Simulation summary

amorphous InGaZnO4 (cooled at 270 K/ps), O atom (bonded to 1 In, 1 Ga and 1 Zn; 3.53 Å from the defect) at an O vacancy holding two H (charge +2; as one H on metal and a hydroxyl; the missing O was bonded to 3 Zn; nearest metals Zn at 1.8 Å, Zn at 2.2 Å, Zn at 2.5 Å, Zn at 3.2 Å and In at 3.7 Å) | r2SCAN (remark: such values missed their lab check; a learned potential made the glass) | ¹⁷O quadrupolar coupling constant C_Q: 4.04 MHz | asymmetry ηQ of the quadrupole coupling tensor: 0.47
SiGe (F-43m) with Sb on 3.12% of the Si sites (7.3×10²⁰ cm⁻³), ordered alloy, periodic array of neutral dopants, at the undoped r2SCAN lattice, no spin-orbit coupling | LAK on r2SCAN geometries (remark: not checked against measurements) | n/ND: 1
Si2H6 adsorbed on Si-terminated ZrSi2(021) (axes c < a < b) | detailed balance with unit sticking on rev-vdW-DF2 (remark: this method missed its lab check on binding energies; a pose with a barely broken bond is lower; some starts fell apart, so it may be short-lived) | log₁₀ of the desorption rate coefficient in s⁻¹ at 200 °C: 10.9 | log₁₀ of the desorption rate coefficient in s⁻¹ at 300 °C: 11.8 | log₁₀ of the desorption rate coefficient in s⁻¹ at 400 °C: 12.4
gaseous Mo(CO)3, name: tricarbonylmolybdenum | ωB97M-V//ωB97X-D3(BJ) | vertical ionization potential: 8.07 eV
alpha-quartz silicon(IV) oxide (space group P3221), complex of an As-for-Si substitution and an Al-for-Si substitution, charge +1, spin 1/2, about C1 symmetry, nucleus: O with 1 Si at 1.61 Å and 1 Al at 1.70 Å, 2.72 Å from the atom with the most spin | DD-PBE0 on HSE06 geometries (remark: HSE06, which gave the structure, may spread the hole too far) | isotropic part of the ¹⁷O hyperfine tensor: -11.6 MHz | ¹⁷O axial hyperfine parameter b with A∥ = a + 2b: -8.52 MHz | ¹⁷O CQ: -3.81 MHz | local spin population from Voronoi analysis: 0.045 electrons
diamond cubic elemental silicon, complex of Sb on a lattice site and As on a lattice site, charge 0, atom: As with 3 Si at 2.35 to 2.36 Å, part of the defect | PBEsol ΔSCF on r2SCAN geometries (remark: such values missed their lab check; one k-point can split like atoms by about 0.3 eV) | As 3d core-level binding energy shift relative to substitutional As on the Si site in charge state +1: -1.23 eV
elementary step CH3C(O)2CHC(CH2)O* + * → CH3C(O)2CHC(CH)O* + H* on Ru(10-15) | harmonic transition-state theory on r2SCAN+rVV10//rev-vdW-DF2 (remark: the same calculation in rev-vdW-DF2 missed its lab check on barriers) | decadic logarithm of the forward rate coefficient in s⁻¹ at 200 °C: 3.0 | decadic logarithm of the forward rate coefficient in s⁻¹ at 300 °C: 4.8 | decadic logarithm of the forward rate coefficient in s⁻¹ at 400 °C: 6.1 | 300 °C reverse rate constant per site at unit coverages, log10(k/s⁻¹): 7.2
octafluorocyclobutane adsorbed on hydroxylated hexagonal La2O3(0001), with 10.0 OH per nm², molecular adsorbate, areal density 0.83 nm⁻² | r2SCAN+rVV10 (remark: one of several forms of this termination; the surface is metastable, as it has a lower form; a bond of the surface opens) | slab deformation energy: 0.07 eV | energy cost of distorting the adsorbate from its free geometry to its adsorbed geometry: 0.01 eV | ΔE_int of the deformed adsorbate and slab: -0.63 eV | nonlocal dispersion contribution to the adsorption energy: -0.36 eV
reaction FeF2(CO)4(g) + e⁻ → FeF(CO)4⁺(g) + F(g) + 2e⁻ | r2SCAN-D4//ωB97X-D3(BJ) (remark: not checked against measurements; a ground state's spin is unsure) | thermochemical threshold Eth(0 K): 12.30 eV
reaction HCl* → Cl* + H* on Ni/Si-terminated NiSi(010) (axes b < a < c) | r2SCAN+rVV10//rev-vdW-DF2 (remark: not checked against measurements) | ΔE_rxn (species adsorbed separately): -1.82 eV
indium gallium oxide (amorphous, 1 In per 5 Ga), O atom (bonded to 1 In and 2 Ga; 2.92 Å from the defect) at an O vacancy (charge 0; the missing O was bonded to 3 Ga; nearest metals Ga at 1.5 Å, Ga at 1.6 Å, Ga at 2.3 Å, In at 3.1 Å and Ga at 3.4 Å) | r2SCAN (remark: not checked against measurements; a learned potential made the glass; with the core hole its sign may differ) | initial-state contribution to the O 1s binding energy shift from the average over O atoms in the defect-free film: -0.48 eV | initial-state O 1s core-level binding energy shift relative to the same atom in the defect-free structure: 0.10 eV
tetragonal (P42/nmc) ZrO2 with N on 3.12% of the anion sites and compensating vacancies on 1.56% of the O sites, clamped to the polar phase's (001) plane at +2% biaxial strain, in its own lowest orientation, Zr32O61N2 cell | r2SCAN+rVV10 (remark: not checked against measurements; the tetragonal cell is distorted, and is tetragonal only on average) | pseudocubic lattice parameter, shortest axis: 5.146 Å | middle pseudocubic lattice parameter: 5.166 Å | long-axis lattice parameter of the pseudocubic cell: 5.372 Å
polar orthorhombic (Pca21) Hf0.25Zr0.75O2 with Ce on 6.25% of the cation sites, stress-free cell, one SQS of composition Zr23Hf7Ce2O64, uniform +P to -P reversal, polar ↔ spacer layers | PBEsol (remark: not checked against measurements; another path to the same state is lower) | ferroelectric switching energy barrier: 96.2 meV per formula unit
osmium (space group P63/mmc), free-standing (0001) slab, 0.86 nm thick,, thickness of 4 atomic planes | RPBE on rescaled r2SCAN geometries (remark: this method missed its lab check on elements' work functions) | work function Φ: 5.17 eV
CF2 on AlN(0001) terminated by a 3:1 mix of NH2 and NH3 on the top Al atoms, coverage 1.00 per nm², reacted: CHF2 (with H from the surface, on N) | HSE06-D3//r2SCAN+rVV10 (remark: not checked against measurements; the slab has an unscreened polarization field; other products may be lower) | reaction energy for chemisorption from the gas, with reaction at the surface (negative = exothermic): -2.84 eV
a-HfO2 with a surface OH coverage of 6.7 per nm², HfCl4 adsorbed on a full inhibitor layer of bis(dimethylamino)dimethylsilane (bound by SiMe2(NMe2)2 + H* → SiC4H12N* + C2H7N; 1.7 per nm²), less one molecule per cell,, 1.19 nm² supercell | transition-state theory on optB88-vdW//r2SCAN+rVV10 (remark: not checked against measurements; one patch of a glass that a learned potential made; with estimated vibrations) | activation energy for molecular desorption from the Arrhenius equation at 250 °C: 2.08 eV | 150 °C rate constant for desorption as the intact molecule, as log10(k/s⁻¹): -6.6 | 250 °C rate constant for desorption as the intact molecule, as log10(k/s⁻¹): -1.9 | 350 °C rate constant for desorption as the intact molecule, as log10(k/s⁻¹): 1.4
indium-doped 4H-SiC (P6_3mc) containing 1.0×10²¹ cm⁻³ of substitutional In_Si (2.08% of that sublattice), neutral impurity under periodic boundary conditions, hexagonal-layer site surrounded by 4 C, site-symmetry group 3m, cell held at the undoped r2SCAN lattice, without spin-orbit coupling | r2SCAN (remark: the same calculation in HSE06 missed its lab check; another form is close in energy, and other methods may prefer it; the mass is rough, as the band is strongly mixed) | m*h,opt: 1.47 m_e | plasma energy Ep without background dielectric screening: 0.973 eV
loss of H⁺ from gas-phase SiHI⁺ leaving neutral SiI | ωB97M-V//ωB97X-D3(BJ) (remark: not checked against measurements) | dissociation energy D_0: 7.74 eV
first intermediate in the aqueous cleavage of the Ge-O bond of Ge(OH)3-OH by HF, 3 further explicit waters, etchant at 1 mol/L, associative path; at this point: adduct | ωB97M-V/SMD//B3LYP-D4 | Ge-O WBO (bond to leaving group): 0.68 | IAO-derived charge of the germanium center: 1.77 e | intrinsic atomic orbital (IAO) charge of the departing oxygen: -0.85 e | Wiberg bond index of the newly formed Ge–F bond: 0.47
wurtzite CoO(0001) with 5.7 bridging OH per nm² (a model of native cobalt oxide), reaction MoF6 → MoF5* + F*, supercell area 1.40 nm², p_gas = 10 Pa | transition-state theory on HSE06-D3(BJ)//r2SCAN+rVV10 (remark: r2SCAN+rVV10 missed its lab check on sticking probabilities; a higher saddle may lie on the way; a lower path may exist; other bonds change too; the saddle may be that of another motion) | log10 of the reactive sticking probability at 250 °C: 0.0
4H-carborundum (space group P63mc), W-for-C substitution, 4H polytype, C(h) site, neutral, W relaxed off-site into an interstitial-vacancy-like configuration, directionally averaged | r2SCAN + T-matrix and Boltzmann transport (remark: this method missed its lab check; rough, as it's largely extrapolated to long waves) | phonon thermal conductivity at 300 K and a defect density of 1 × 10²¹ cm⁻³: 30.4 W/(m·K)
amorphous multicomponent oxide with In, Ga and Zn cations in a mole ratio of 3:2:1, In atom (with a share of the trapped electrons; neighbours O at 2.10, 2.27, 2.30, 2.39 and 2.47 Å; nearest metal In at 2.89 Å; 2.82 Å from the defect) at interstitial H (charge -1; as a hydroxyl; nearest metals Ga at 2.3 Å, Zn at 2.5 Å, Ga at 2.6 Å, In at 2.8 Å and In at 2.8 Å) | r2SCAN (remark: such values missed their lab check, which had only other elements; a learned potential made the glass; metals trap two of the electrons, and in HSE06 such forms are almost never as stable as charge +1; includes a lasting rearrangement of the glass) | C_Q (e²qQ/h) of ¹¹⁵In: -260 MHz | asymmetry ηQ of the quadrupole coupling tensor: 0.10
polar orthorhombic (Pca21) ZrO2 with Sc on 6.25% of the cation sites and compensating vacancies on 1.56% of the O sites, (111) film at -3% biaxial strain, one quasi-random Zr30Sc2O63 cell, single domain, axis 1 the long one and 3 along the polarization as counted from fluorite | r2SCAN+rVV10 (remark: not checked against measurements) | d33,eff of a clamped film along the film normal: -4.32 pm/V
gaseous tris(dimethylamido)aluminium (Al(NMe2)3), Al atom (bonded to 3 N), free gas-phase molecule | HSE06 ΔSCF on r2SCAN+rVV10 geometries (remark: its lab check passed, but lacked some of these elements; its calibration, in a metal, may not carry over) | Al 2p3/2 core ionization energy (vacuum-level reference, calibrated using one measured peak): 78.68 eV
MoF3 adsorbed on Si-terminated hexagonal MoSi2(10-11) | rev-vdW-DF2 (remark: the surface itself rearranges; a bond is so stretched that an adsorbate may be little more than its pieces; some starts fell apart, so it may be short-lived) | shortest Mo-Si distance (adsorbate Mo, surface Si): 2.38 Å | shortest adsorbate-surface Mo-Mo bond length: 2.53 Å | shortest F-Si distance (adsorbate F, surface Si): 1.67 Å | longest intra-adsorbate Mo-F bond length: 2.53 Å
pristine C54-TiSi2(001), reaction HfCl4 → HfCl3* + Cl* at a full inhibitor layer of ethanol (bound by EtOH → C2H5O* + H*; 5.1 per nm²), supercell area 1.57 nm², p_gas = 10 Pa | transition-state theory on optB88-vdW//r2SCAN+rVV10 (remark: not checked against measurements; from a constrained structure, not a true saddle; the inhibitors move aside, over an unknown barrier; the slab has a lower form; the top may be a constrained point on the way into the layer; with estimated vibrations) | base-10 logarithm of the unimolecular rate constant from the adsorbed state in s⁻¹ at 250 °C: 5.4
amorphous Y2O3 with one added Al atom, charge q = +3, average of all cells | r2SCAN (remark: a learned potential made the glass) | Bader charge of Al at the start of migration: 2.56 e | total magnetic moment in the initial state of migration: 0 μ_B | distance from Al to its nearest atom at the start of migration: 1.79 Å | glass strain energy at the initial minimum of the migration path: 5.73 eV
2H-MoS2 (space group P63/mmc), interstitial B | DD-RSH-CAM | nearest-neighbour distance dNN of B (neighbour: S), charge +3: 1.98 Å | nearest-neighbour distance dNN of B (neighbour: S), charge +1: 1.87 Å | nearest-neighbour distance dNN of B (neighbour: S), charge -1: 1.70 Å
beta-trisilicon tetranitride (space group P63/m), vacancy on the Si sublattice, charge 0, spin 1, about Cs symmetry, nucleus: N with 3 Si at 1.73 to 1.74 Å, 2.73 Å from the atom with the most spin, mean of 2 alike | HSE06 | ¹⁴N isotropic hyperfine coupling constant: 1.72 MHz | ¹⁴N dipolar HFCC A_dip (A∥ = A_iso + 2A_dip): 1.07 MHz | e²Qq/h (¹⁴N): -2.09 MHz | asymmetry of the EFG tensor: 0.22 | local spin population from Voronoi analysis: 0.036 electrons | s contribution to the site's PAW-sphere spin magnetisation: 0.002 electrons
gaseous GeCl2(thf), name: dichloro(tetrahydrofuran)germanium | ωB97M-V without VV10//ωB97X-D3(BJ) (remark: not checked against measurements) | mean static electronic polarizability ⟨α⟩: 16.7 Å³
gaseous InMe2(NCO)⁺, doublet, cation of: (isocyanato)dimethylindium | ωB97X-D3(BJ) | highest methyl ligand spin population (Hirshfeld): 0.73 | Hirshfeld spin population on the isocyanato ligand: 0.07
Co(iPr-DAD)2/Al(CH3)2Cl/H2 thermal ALD process for CoAl on Al/Co-terminated CoAl(110), doses: 10 Pa for 2 s then 100 Pa for 10 s then 100 Pa for 10 s, with 5 s purges, iPr-dad: 1,4-diisopropyl-1,4-diazabutadiene | a mean-field microkinetic model on rev-vdW-DF2 (worse than guessing on published processes) (remark: this model missed its lab check; the model has no sink for the precursor's carbon, so any that stays limits growth; the precursor may go on decomposing, so the real window may end far lower; the film may be impure) | low-temperature edge of the ALD window for temperatures scanned from 50 to 400 °C: 350 °C